1. WMoSe3S (space group P-6m2): HSE06 + spin-orbit coupling undoped conductivity σ along lattice vector a divided by scattering time τ at 600 K 0.0029 ×10¹⁸ per Ω m s, undoped conductivity σ along lattice vector a divided by scattering time τ at 900 K 0.060 ×10¹⁸ per Ω m s
2. Rb2S3 (space group Cmc21): r²SCAN + spin-orbit coupling ratio of electrical conductivity to relaxation time at 900 K without doping 0.00068 ×10¹⁸ per Ω m s